Computed values

Crystal  Space group  System  Theory  Remark  Isotropic hyperfine parameter a for ²⁷Al [MHz]  Axial part b of the aluminum-27 hyperfine interaction (A∥ = A$_{iso}$ + 2b) [MHz]
alpha-Al2O3  R-3c  Si on Al's site next to a vacancy of Al, charge 0, spin 1, about C1 symmetry, nucleus: Al with 6 O at 1.80 to 2.07 Å, 1.94 Å from the atom with the most spin, mean of 2 alike  DD-PBE0 on HSE06 geometries  the isotropic part lacks core polarization  -8.07  0.71
AlN  -  N-on-Al antisite defect, charge -2, spin 1, about Cs symmetry, nucleus: Al with 4 N at 1.81 to 1.96 Å, 2.41 Å from the atom with the most spin  r²SCAN on HSE06 geometries  the isotropic part lacks core polarization  -3.29  1.58